[r2SCAN] hexagonal Y10RuAl3 in P63/mmc: bulk modulus = 54 GPa
[r2SCAN+rVV10] HgCd2S3 in Cc: bulk modulus = 63 GPa
[r2SCAN] rhombohedral CaBiGa2O6 in R3: bulk modulus = 147 GPa
[r2SCAN] orthorhombic FeCoP in Pnma: bulk modulus = 192 GPa
[r2SCAN] WRu3 in I4/mmm: bulk modulus = 333 GPa
[r2SCAN] monoclinic Lu4Al2O9 in P21/c: bulk modulus = 151 GPa
[r2SCAN] Ta2FePtSn2 in I-42d: bulk modulus = 182 GPa
[r2SCAN+U] triclinic LuV2O6 in P-1: bulk modulus = 110 GPa